First-principles data

Formula, Symmetry, Case, Functional, Remark, Result
BaGeO3, P212121, (001) surface, the study of adsorption in HSE06+D4 (starting from r2SCAN's structures), -, adsorption energy of OH by HSE06+D4 2.09 eV
Al3MoHf2, "R-3m, No. 166", (02-21)-oriented surface, the study of adsorption in HSE06+D4 (starting from r2SCAN's structures), -, adsorption energy of OH by HSE06+D4 -2.02 eV; adsorption energy of Cl by HSE06+D4 -2.64 eV; adsorption energy of Cl less that of OH by HSE06+D4 -0.62 eV
potassium tetratitanate, "C2/m, No. 12", (100)-oriented surface, the study of adsorption in HSE06+D4 (starting from r2SCAN's structures), at this coverage, adsorption energy of OH by HSE06+D4 2.75 eV
CaPd2Au4, I4/mmm, (110) surface, the study of adsorption in HSE06+D4 (starting from r2SCAN's structures), -, adsorption energy of OH by HSE06+D4 0.04 eV; adsorption energy of O by HSE06+D4 1.60 eV; adsorption energy of O less that of OH by HSE06+D4 1.56 eV
normal spinel ZFO, -, (100)-oriented surface, the study of adsorption in HSE06+D4 (starting from r2SCAN's structures), -, adsorption energy of OH by HSE06+D4 0.96 eV
jagüéite (Pd3Cu2Se4), -, (12-1)-oriented surface, the study of adsorption in HSE06+D4 (starting from r2SCAN's structures), -, adsorption energy of OH by HSE06+D4 0.06 eV; adsorption energy of O by HSE06+D4 1.96 eV; adsorption energy of O less that of OH by HSE06+D4 1.90 eV